DFT results

PBEsol+D3 run on barium trisulfide (BaS₃) [Aea2] finished: E_form = -1.32 eV per atom
GGA-PBEsol run on AlPTeSe3 [P1] finished: E_form = -0.27 eV per atom